DFT results

Ba2 O12 Os2 Pb1 Sn1 (space group C2) | DFT (PBEsol) (remark: doubtful: two programs disagree under PBEsol) | spin polarisation of the electronic states near the Fermi level 29.97 % | highest spin magnetic moment among all atomic sites 0.699 Bohr magnetons
Ca1 Fe1 Mn1 Si2 (space group I-4m2), (100) face, 7.7 Å thick film | DFT (PBEsol) (remark: doubtful) | spin polarisation of the electronic states near the Fermi level -38.04 %
Au2 Mg1 Mn1 (space group Fm-3m), (110) face, 9.0 Å thick film | DFT (PBEsol) | spin polarisation of the electronic states near the Fermi level -17.41 % | highest spin magnetic moment among all atomic sites 4.088 Bohr magnetons
Ag1 Au1 Co1 Sn2 (space group P3m1), (11-20) face, 4.3 Å thick film | r2SCAN meta-GGA (remark: doubtful) | spin polarisation of the electronic states near the Fermi level -10.67 %